Computed values

With r2SCAN+rVV10, we obtain for the etch step (*Si)2(*SiH)Si(NH2) + HBr(g) → (*Si)2(*SiH)SiBr + NH3(g) (HBr replacing NH2) on Si(100)-(2×1) surface with one NH2 and one H per dimer (all NH2 on the same side of the dimer row) (cell area 1.18 nm²) (remark: a proton is already shared or passed in the adsorbed state) a ΔZPE for reactant adsorption of 0.2 eV.
With r2SCAN+rVV10, we obtain for the reaction N-TaCl4* + N2H4 → N-TaCl3(NHNH2)* + HCl (co-reactant's ligand exchange; following N-H* + TaCl5 → N-TaCl4* + HCl; the grafted Ta is bonded to one N of the surface; one surface proton has also moved) on β-Si3N4(0001) surface with 6.0 NH2/nm² and 6.0 NH/nm² (cell area 1.50 nm²) a zero-point correction to the adsorption energy of the unreacted molecule of 0.09 eV.
With r2SCAN+rVV10, we obtain for the reaction OH* + tBuOH → OtBu* + H2O (surface group's replacement) on wurtzite ZnO(0001) with a bridging hydroxyl coverage of 5.6 OH/nm² (1.08 nm² supercell) (remark: the polar slab has an unscreened field) a zero-point correction to E_ads before reaction of 0.03 eV.
Calculations on the reaction O-H* + GaCl3 → O-GaCl2* + HCl (first ligand exchange) on hydroxylated bixbyite In2O3(111), with 3.4 bridging OH per nm² (1.78 nm² cell) with r2SCAN+rVV10 yield a zero-point correction to E_ads before reaction of 0.05 eV.
Calculations on the reaction O-H* + InMe2(dmp) → O-InMe(dmp)* + CH4 (first ligand exchange; dmp = 3-dimethylaminopropyl) on hydroxylated α-Al2O3(0001) surface with 15.3 nm⁻² of bridging OH (cell area 1.37 nm²) with r2SCAN+rVV10 (remark: a bond of the adsorbed molecule has already changed) yield a zero-point correction to the adsorption energy of the unreacted molecule of 0.03 eV.
With r2SCAN+rVV10, we obtain for the reaction O-H* + SiCl4 → O-SiCl3* + HCl (first ligand exchange) on hydroxylated m-HfO2(-111) (2.3 terminal OH, 2.3 bridging OH and 2.3 H2O nm⁻²) (cell area 1.31 nm²) (remark: includes a rearrangement of the surface; other bonds change too; that state lies past the path's highest saddle) a zero-point correction to the adsorption energy of the unreacted molecule of 0.05 eV.
With r2SCAN+rVV10, we obtain for the reaction Sb(CH3)3(g) → Sb(CH3)2* + CH3* (dissociative adsorption; Sb(CH3)2 goes to the P atom and CH3 to the In atom) at two bonded surface atoms (bare In and bare P) on clean InP(111)A-2×2 (1.80 nm² cell) a zero-point correction to E_ads before reaction of 0.04 eV and a ZPE correction to the reaction energy, separated reactants → product of 0.02 eV.
Calculations on the etch step (*C)2(*CH)CH + OH(g) → (*C)2(*CH)C• + H2O(g) (OH• taking H) on dimerized diamond(100)-(2×1) surface with a full monolayer of H, one per dimer atom (1.01 nm² supercell) with r2SCAN+rVV10 yield a ΔZPE of adsorption before reaction of 0.03 eV and a ΔE_ZPE for the reaction, from isolated reactants to isolated products of 0.01 eV.